transition-state theory on r2SCAN+rVV10 gives a single Co adatom on one layer of pseudomorphic Ru on Mo(110) (remark: not checked against measurements; the adatom is partly embedded, or the surface buckles under it; probably depends on the cell's size; the added element's arrangement is assumed; the prefactor is assumed, and may be tenfold off) a rate per path of hopping in the easiest direction (25 °C) of 7100 s⁻¹, a rate per path of hopping in the easiest direction (100 °C) of 560000 s⁻¹, a rate per path of hopping in the easiest direction (250 °C) of 8.7e+07 s⁻¹ and a rate per path of hopping in the easiest direction (400 °C) of 1.5e+09 s⁻¹.

one-shot HSE06 on r2SCAN+rVV10 orbitals and geometries gives a polar o-phase (Pca21) ZrO2 (101) film with 8 layers of metal ions and vacuum on both sides (polar axis c, in-plane lattice relaxed, with areas as cut, bare, faces named by its polarization as cut) (remark: not checked against measurements; the film left that phase as it relaxed, and what it became depends on the search; the k-mesh can miss a band edge) an ionisation energy (polarization's negative face) of 6.68 eV, an electron affinity (polarization's positive face) of 1.45 eV, an electron affinity (polarization's negative face) of 1.44 eV and a calculated band gap (counting any surface states) of 5.2 eV.

PBEsol predicts that the band of the skeletal bend at CH bonded to two C (the 3rd highest in wavenumber of 4 such; one mode per cell) at the reacting site after the step O-H* + SiPh(OMe)3 → O-SiPh(OMe)2* + MeOH on hydroxylated α-Al2O3(0001) with a bridging OH density of 15.3 nm⁻² (1.4 nm² cell) (remark: such values missed their lab check in r2SCAN+rVV10; the product may have lower forms) has a harmonic wavenumber of 608 cm-1.

HSE06 gives a Si•(O₂Si) dangling bond near the Si(111)/SiO2 boundary (1.4 Å into the amorphous SiO2 from interface 1, total charge 0, reaction: Si• + NH3 → Si-NH2 + H) (remark: one path at one site in one model; the bonds that change differ from those named; the released atom ends up bonded, not free; only one step of a longer route, starting from an intermediate; not checked against measurements) an energy of the transition state relative to the neutral dangling bond alone and NH3 in the gas of -0.27 eV.

optB88-vdW//rev-vdW-DF2 gives AlH(CH3)2(ads) → AlH(CH3)(ads) + CH3(ads) on Al3Ta(110) (Al termination, I precoverage 5.7 nm⁻²) (1.4 nm² cell) (remark: the same calculation in rev-vdW-DF2 missed its lab check on clean surfaces' barriers; the layer rearranges into a higher form than its reference, and a lower one may exist; an adsorbed state may be short-lived; only an estimate, as no saddle converged; further bonds break past the saddle) a reverse activation barrier from the separately adsorbed products of 0.07 eV.

DD-PBE0 on HSE06 geometries gives the complex formed by a native gallium interstitial and a boron dopant on a gallium site in wurtzite gallium(III) nitride (charge 0, spin 1/2, about Cs symmetry, nucleus: Ga with 3 N at 1.93 to 1.95 Å and 1 B at 2.02 Å, 2.74 Å from the atom with the most spin) a quadrupole coupling eQVzz/h of ⁶⁹Ga of 11.3 MHz and a net spin on the atom (in its Voronoi cell) of 0.133 electrons.

r²SCAN predicts that the complex formed by a tin dopant on a gallium site and a nitrogen dopant on an oxygen site in β-gallia in #12 (in its lowest form at each charge) (remark: the pair may not be bound; not checked against measurements) has a relaxation volume (charge +2, Fermi level at the valence band top) of 10.0 Å³, a relaxation volume (charge +2, Fermi level at the conduction band bottom) of 24.4 Å³, a slope of the formation energy with tensile biaxial strain in the (001) plane (charge +2, Fermi level at the valence band top) of -307 meV/% and a slope of the formation energy with tensile strain under uniaxial stress along [100] (charge +2, Fermi level at the valence band top) of -124 meV/%.

r²SCAN gives ZrO2:Ce (Pca2₁, Ce on 12.5% of cation sites) ((111) film at 0% biaxial strain, one quasi-random Zr28Ce4O64 cell, uniform polarization reversal with the polar and spacer layers swapping roles) (remark: the same calculation in r2SCAN+rVV10 missed its lab check; real films switch at far lower fields) an intrinsic coercive field from the path's steepest slope (forward) of 6.7 MV/cm and an intrinsic coercive field from the path's steepest slope (backward) of 5.7 MV/cm.

r2SCAN+rVV10 gives a loss peak (mostly the O-H stretch of OH bonded to Hf; the higher in wavenumber of 2 such) in the infrared difference spectrum (after less before, reacting groups only, field normal to the surface, 20 cm-1 line width) of the step O-H* + O-Hf(OH)3* → (O)2Hf(OH)2* + H2O (earlier: HfCl4 binds at O-H and loses Cl as HCl, then H2O replaces the grafted group's Cl with OH, releasing HCl (three times)) on a-SiO2 terminated by OH at an areal density of 4.1 nm⁻² (1.5 nm² cell) (remark: such values missed their lab check in r2SCAN+rVV10; one small patch, and a learned potential made the glass; the product may have lower forms) a harmonic wavenumber of 3943 cm-1.

rev-vdW-DF2 on r2SCAN+rVV10 geometries predicts that the reaction Si-O + H2S → Si-SH + H-O of one molecule with one Si-O bond in amorphous silicon oxycarbide with 9% C and no H (modelled as Si42C10O64) (lowest found in a search over such bonds) (remark: the same calculation in r2SCAN+rVV10 missed its lab check on reaction energies; the glass is a bond-switching model) has a reaction energy (from the free gas and the empty glass, negative if favourable) of -0.61 eV.

r²SCAN predicts that an O atom (bonded to 4 Zn; 3.66 Å from the defect) at an O vacancy with one H 2.3 Å away (charge -1; as H on metal; the missing O was bonded to 1 Ga and 3 Zn; the metals nearest to the vacant site are Zn at 1.3 Å, Ga at 1.5 Å, Zn at 2.0 Å, Zn at 2.4 Å and Zn at 3.5 Å) in amorphous Ga-Zn oxide (Ga:Zn = 1:5) (remark: such values missed their lab check; a learned potential made the glass; metals trap two of the electrons, and in HSE06 such forms are almost never as stable as charge +1) has a quadrupole coupling C_Q of ¹⁷O of 2.42 MHz and a field-gradient asymmetry η of 0.66.

ωB97M(2) with measured sublimation enthalpies predicts that the reaction Pt(CH2CHCH2)2(g) → Pt(s) + 7/4 CH2CCH2(g) + 3/4 CH4(g) (remark: the same calculation in ωB97M-V missed its lab check) has a reaction enthalpy at 298 K of 0.70 eV.